Simulation summary

a-InGaZnO4 (cooling rate 3 K/ps), O atom (bonded to 2 Ga and 2 Zn; 3.70 Å from the defect) at interstitial H (charge +1; as a hydroxyl; nearest metals In at 2.3 Å, Zn at 2.4 Å, Zn at 2.4 Å, Ga at 2.7 Å and In at 2.8 Å) / r2SCAN (remark: not checked against measurements; a learned potential made the glass; includes a lasting rearrangement of the glass; without the cell's charged background, about 0.2 eV higher per unit of positive charge; with the core hole its sign may differ) / O 1s BE shift (initial state only) vs. mean O BE of the defect-free film 0.40 eV / O 1s binding energy shift without final-state effects, relative to the same atom in the absence of the defect -0.31 eV